First-principles data

[SOGGA] CrPt (P4/mmm, #123): volume = 13.3 Å³/atom
[r²SCAN] Ti4VGe3 (I4/mcm, #140), ε_[110] = -1.2%, uniaxial: volume = 15.3 Å³/atom